Calculated properties

SOGGA gives tetragonal Au5CoNi2 intermetallic (I4/mmm) an E_form of 0.17 eV/atom.